We ran PET-OMAD-S+D3(BJ) (machine-learned potential) on hexagonal SrGa2P2 [P63/mmc, no. 194] and found that its elastic constant C44 is 51.91 GPa, its Poisson's ratio (Hill average) is 0.213, its longitudinal speed of sound in a polycrystal is 5.503 km/s, its transverse speed of sound in a polycrystal is 3.321 km/s and its elastic Debye temperature is 395.9 K.
We ran HSE06 on rhombohedral Ti7Sn4 [R-3m, no. 166] (remark: doubtful: it includes the strain energy of another functional's geometry) and found that its energy of formation is -0.34 eV/atom.
We ran r²SCAN on Al2AsSb [R3m] and found that its hole mass (harmonic mean over directions) is 0.255 m_e.
We ran PBEsol on BaCu4As2 [R-3m] (-0.8% biaxial strain in the (0001) plane) and found that its density of states within about 0.2 eV of the Fermi level is 0.304 states/eV per atom, its energy relative to the unstrained cell is 1.528 meV/atom and its mean in-plane stress, positive in tension is -1.618 GPa.
We ran DD-r²SCANH on cubic Cd3ZnTe4 [P-43m, no. 215] and found that its theoretical smallest direct gap is 1.877 eV.
We ran MS1 on tetragonal MgTi4Co5 [P4/mmm, no. 123] (remark: doubtful) and found that its density of states within about 0.2 eV of the Fermi level is 0.444 states/eV per atom and its largest spin moment on one atom is 1.366 μB.
We ran PBEsol on monoclinic ZnCd4Se2Te3 [Cm, no. 8] and found that its energy of formation is -0.44 eV/atom.
We ran r²SCAN on tetragonal Ba2Zn7Tl [P-4m2, no. 115] and found that its density of states within about 0.2 eV of the Fermi level is 0.616 states/eV per atom.
When orthorhombic CoB [Pnma, no. 62] (-0.75% biaxial strain in the (100) plane) is calculated with LDA, the density of states within about 0.2 eV of the Fermi level is 0.246 states/eV per atom.
We ran PBEsol on tetragonal LaIr2Al2 [I4/mmm, no. 139] and found that its volume is 18.6 Å³/atom.
We ran PBEsol on rhombohedral SrPbO3 [R-3c, no. 167] (remark: doubtful) and found that its hole mass (harmonic mean over directions) is 1.230 m_e.
We ran SCAN+rVV10 on Sc2Cr2CSi2 [C2/m] (at 16 GPa) and found that its density of states within about 0.2 eV of the Fermi level is 0.308 states/eV per atom.
We ran MACE-MPA-0 (machine-learned potential) on tetragonal Mo8Ni [I4/mmm, no. 139] and found that its elastic constant C44 is 79.59 GPa, its Poisson's ratio (Hill average) is 0.365, its longitudinal speed of sound in a polycrystal is 6.027 km/s, its transverse speed of sound in a polycrystal is 2.779 km/s and its elastic Debye temperature is 376.1 K.
We ran r²SCAN on tetragonal Mg2SSe [P4/mmm, no. 123] and found that its density is 3.494 g/cm³ and its mean distance to the nearest neighbour is 2.665 Å.
When hexagonal Rn [P63/mmc, no. 194] is calculated with LDA, the shear modulus (Hill average) is 3.29 GPa, the Young's modulus (Hill average) is 8.49 GPa, the energy relative to the fcc structure is -0.09 meV/atom and the Poisson's ratio (Hill average) is 0.289.
We ran r²SCAN on tetragonal SnSe [P4/nmm, no. 129] and found that its theoretical smallest direct gap is 0.402 eV. When SnSe (orthorhombic, Pnma) is measured, the smallest direct gap is 1.2 eV (300 K).